Simulation summary

CoIr7 (Fm-3m) | SCAN | net magnetization: 0.41 μB per atom